DFT results

When the etch step (*N)2(*NH)Si(OCH3) + HF(g) → (*N)2SiF(OCH3)···*NH2 (HF adding across the Si-N back bond (to *NH)) on β-Si3N4(0001) with 6.0 NH2 and 6.0 NH per nm² (1.50 nm² cell) is calculated with transition-state theory on r2SCAN+rVV10 (remark: this method missed its lab check on barriers), the common logarithm of the rate in s⁻¹ per empty site for crossing the barrier from the gas at 1 Torr and 250 °C is -4.2, the common logarithm of the rate in s⁻¹ per empty site for crossing the barrier from the gas at 1 Torr and 600 °C is -1.6, the log10 of the rate constant in s⁻¹ for passage from the adsorbed state through the TS at 25 °C is -11.6, the log10 of the rate constant in s⁻¹ for passage from the adsorbed state through the TS at 250 °C is -1.3 and the log10 of the rate constant in s⁻¹ for passage from the adsorbed state through the TS at 600 °C is 4.2.

When a Cl atom (bonded to Si, and to Zn of the surface) of intact adsorbed Si2Cl6 on InGaZnO4 (amorphous, bare surface) (coverage 0.86 per nm²) is calculated with r2SCAN ΔSCF on r2SCAN+rVV10 geometries (remark: its lab check passed, but had no case like this; one small patch, and a learned potential made the glass; at best metastable, as a reacted form is lower), the Cl 2p3/2 core-level binding energy (CLBE, from the surface's pre-adsorption vacuum level, aligned to one measured peak) is 205.86 eV.

We ran rev-vdW-DF2 on outward diffusion of S at the Al-terminated θ-CuAl2(001) surface (1.4 S atoms/nm², from its most stable site 2.15 to 5 Å deep to that on the surface) (remark: not checked against measurements; rough, as the saddle is mainly a motion of other atoms) and found that its ZPE-corrected barrier minus uncorrected barrier is -0.02 eV and its rate prefactor ν at 300 °C is 8.3e+12 s⁻¹.

We ran HSE06 (partly with r2SCAN force constants) + T-matrix and Boltzmann transport on La on C's site in 3C-SiC (F-43m) (charge +3, La relaxed off the site, no free-carrier scattering) (remark: the same calculation in r2SCAN missed its lab check on dopants that give free carriers; the defect's scattering is probably a little low; may not be converged in the phonon mesh; rough, as it's largely extrapolated to long waves; from a small supercell, whose images affect the defect strongly) and found that its lattice thermal conductivity at 300 K for a defect concentration of 1 × 10²¹ cm⁻³ is 38.6 W m-1 K-1.

We ran r2SCAN meta-GGA on a free-standing 1.12 nm thick (110) film of Mo (Im-3m) (5 atomic layers, with 7.1 H atoms/nm² adsorbed in an ordered layer on the top face, 300 K, current along [001]) (remark: not checked against measurements) and found that its ballistic conductance per unit width is 15.8 G₀/nm, its Sharvin conductance per unit cross section G_Sh/A is 1.10 ×10¹⁵ S/m², its (G_bal/A)/(G_bal/A)_bulk is 0.893, its relative conductivity σ/σ_bulk (constant-τ approximation, same τ for both) is 0.676 and its ballistic conductance ratio G/G_clean (same crystallographic direction) is 0.809.

When a defect pair of C at an interstitial site and Ge at a substitutional site (C_i–Ge_Si) in diamond cubic Si (Fd-3m, No. 227) (charge 0, atom: C with 3 Si at 1.73 to 1.81 Å, part of the defect) is calculated with PBEsol ΔSCF on r2SCAN geometries (remark: such values missed their lab check; one k-point can split like atoms by about 0.3 eV), the C 1s core-level shift with respect to C_Si in the 0 charge state is -2.29 eV.

We ran HSE06 on r2SCAN geometries on a Ga atom (neighbours O at 1.82, 1.84, 1.86 and 2.19 Å; nearest metal Ga at 2.90 Å; 2.09 Å from the defect) at an O vacancy (charge +1; the missing O was bonded to 3 Ga; nearest metals Ga at 1.9 Å, Ga at 2.1 Å, Ga at 2.3 Å, Ga at 3.3 Å and In at 3.4 Å) in a-In-Ga-O (cation ratio In:Ga = 1:1) (remark: a learned potential made the glass; the structure isn't a minimum in HSE06; it may ionize in a larger cell; this form is never the stable one in HSE06) and found that its l = 0 component of the spin population in the atom's PAW augmentation sphere is 0.015 electrons, its atomic p spin population (PAW sphere) is 0.019 electrons and its d-projected spin population within the atomic PAW sphere is 0.005 electrons.

We ran transition-state theory on optB88-vdW//r2SCAN+rVV10 on the reaction Mo(CO)6 → Mo(CO)5* + CO at a full inhibitor layer of benzotriazole (bound by benzotriazole + OH* → C6H4N3* + H2O; 3.6 per nm²), less one molecule per cell, on amorphous Al2O3 surface with an OH density of 7.2 nm⁻² (1.11 nm² cell, gas at 10 Pa) (remark: not checked against measurements; one patch of a glass that a learned potential made; the slab has a lower form; with estimated vibrations) and found that its log10 of net reaction events per site per second at 150 °C, disregarding competing reactions is -7.5, its log10 of net reaction events per site per second at 250 °C, disregarding competing reactions is -6.2 and its log10 of net reaction events per site per second at 350 °C, disregarding competing reactions is -5.3.

When K replacing Si (K_Si) in sinoite (Si2ON2) is calculated with r2SCAN with HSE06 band edges, the most positive stable charge is 2 e and the lowest stable defect charge state is -3 e.

When CH3CH2NHCH3 adsorbed on Ni-terminated δ-Ni2Si(100) (axes b < a < c) is calculated with r2SCAN+rVV10//rev-vdW-DF2 (remark: the same calculation in rev-vdW-DF2 missed its lab check on binding energies), the harmonic free energy of adsorption at 10 Pa and 200 °C is -0.44 eV, the harmonic free energy of adsorption at 10 Pa and 300 °C is -0.18 eV and the harmonic free energy of adsorption at 10 Pa and 400 °C is 0.08 eV.

When Rh replacing Hf (Rh_Hf) in monoclinic HfO2 (charge -3) is calculated with r2SCAN meta-GGA, the Bader charge of one O atom 3.1 Å from the defect center (higher value of the 2 types at that distance) is -1.23 e, the O Bader charge averaged over 2 atoms located 3.2 Å from the center of the defect is -1.30 e, the Hf Bader charge averaged over 2 atoms located 3.5 Å from the center of the defect is 2.64 e, the net Bader charge of one oxygen atom located 3.6 Å from the centre of the defect is -1.36 e, the Hf Bader charge averaged over 2 atoms located 3.6 Å from the center of the defect is 2.63 e and the net Bader charge of one hafnium atom located 4.1 Å from the centre of the defect is 2.62 e.

When F at an interstitial site in amorphous In-Ga-Zn oxide (In:Ga:Zn = 1:3:6 at. ratio) (at a site where it rests at charge -1 as a fluoride ion, with F bonded to Zn at 2.11 Å, In at 2.15 Å, Zn at 2.35 Å, Fermi level at the conduction band minimum, against ½F2) is calculated with HSE06 (relaxed in HSE06) (remark: a learned potential made the glass; not checked against measurements; one site in one model), the formation energy in charge state -1 is -3.72 eV.

When a freestanding (001)-oriented monoclinic HfO2 (P21/c) thin film with a thickness of 6 cation layers (2×1 cell, bare, doped with 2 Gd for Hf and 1 O vacancy per 53 Å² cell, dopants in the second cation layer) is calculated with one-shot HSE06 on r2SCAN+rVV10 orbitals and geometries (remark: not checked against measurements; includes a move of the O vacancy to the surface), the E_sol vs. Gd2O3 (bixbyite, consumed) and HfO2 (monoclinic, released) is 0.331 eV per Gd.

We ran ωB97M-V/C-PCM//B3LYP-D4 with no outer waters and a literature proton hydration energy on the aqueous half-reaction [MoOF5(OH)]²⁻ + e⁻ ⇌ [MoOF5(OH)]³⁻ (remark: the same calculation in ωB97M-V/SMD missed its lab check) and found that its E° vs SHE is -1.10 V.

When perovskite CaHfO3 ((110) film at +2% biaxial strain, space group Pnma) is calculated with DFT (PBEsol) (remark: not checked against measurements), the min. optical phonon freq. at Γ (20 atoms/cell, no NAC) is 80 cm⁻¹ and the highest Γ-point optical phonon frequency (20-atom cell, without LO-TO splitting) is 780 cm⁻¹.

We ran RPBE ΔSCF on r2SCAN+rVV10 geometries on an O atom (bonded to C and Si, and to Ti of the surface) of intact adsorbed SiMe3(OEt) on clean TiN(100) (coverage 0.86 per nm²) (remark: its lab check passed, but had no case like this; the hole is probably overscreened in this small cell) and found that its O 1s binding energy (referenced to the Fermi level, calibrated to one measured line) is 533.86 eV.